* Cd2SeTe (Pmc21), (010) surface, 7.7 Å film: BLYP ionization potential (IP) 5.03 eV
* Au2In3Sn (P-4m2), neutral point defect In_Au, 24-site supercell, all Δμ = 0 relative to the elemental phases: HSE (remark: doubtful: it includes the strain energy of another functional's geometry) formation energy 1.13 eV
* HfGe2SiO8 (C2/m), neutral point defect V_Ge, 24-site supercell, all Δμ = 0 relative to the elemental phases: SevenNet-l3i5 (machine-learned potential) formation energy 10.25 eV
* Pb12S10TeSe (C2/m): r2SCAN+rVV10 (remark: doubtful: it includes the strain energy of another functional's geometry) enthalpy of formation -0.68 eV/atom
* CaIrGa3 (I4mm): HSE D(E) averaged from about 0.4 eV below to about 0.4 eV above E_F 0.391 states/eV per atom
* MgRh3In2 (10-10) surface (P-3m1), 3.9 Å slab: r2SCAN+D3(BJ)-ATM D(E) averaged from about 0.2 eV below to about 0.2 eV above E_F 0.825 states/eV per atom
* YbCrO3 orthochromite, point defect N_O (5-fold site), on 1 of 24 sublattice sites: r²SCAN (remark: 4f levels left out; 4f moments left out) theoretical largest gap near E_F 1.174 eV, theoretical energy of the lowest unoccupied state relative to the highest occupied state 0.564 eV
* MgZn7SeTe7 (Cm), neutral point defect V_Zn (site 1 of 7), 32-site supercell, all Δμ = 0 relative to the elemental phases: PET-OMat-S (machine-learned potential) formation energy 2.11 eV
* Fe4Ni5 (I4/mmm): PBEsol+DMFT maximum PM-phase persistent d-shell moment 2.285 Bohr magnetons, largest unscreened (instantaneous) d-shell local moment 2.617 Bohr magnetons
* Y8C4Bi (110) surface (C2/m), 3.5 Å slab: optB88-vdW D(E) averaged from about 0.2 eV below to about 0.2 eV above E_F 0.821 states/eV per atom
* InAu2Sb (110) surface (P4/mmm), 5.6 Å slab: r²SCAN mean distance to the closest neighbouring atom 2.787 Å, vertical distance between the film's topmost and bottommost nuclei 2.926 Å, shortest interatomic distance 2.739 Å
* Co6Pd (R-3m): GGA-PBEsol speed of sound (shear waves, polycrystal) 3.362 km s⁻¹, Debye temperature from elastic constants 500.3 K
* rock-salt baria (Fm-3m), point defect Ge_O, on 1 of 27 sublattice sites: GGA-PBEsol net μ_spin per cell 2 Bohr magnetons, maximum local spin moment 0.941 Bohr magnetons
* RuNi2Cu (11-20) surface (R3m), 5.1 Å slab: r²SCAN mean distance to the closest neighbouring atom 2.393 Å, vertical distance between the film's topmost and bottommost nuclei 3.696 Å, shortest interatomic distance 2.336 Å
* CaNi4Al8 (C2/m), neutral point defect Ca_Ni, periodic cell with 26 atoms: r2SCAN-L D(E) averaged from about 0.4 eV below to about 0.4 eV above E_F 0.336 states/eV per atom
* TiW2 (Fd-3m), point defect Hf_Ti, on 1 of 8 sublattice sites: GGA-PBEsol D(E) averaged from about 0.4 eV below to about 0.4 eV above E_F 0.516 states/eV per atom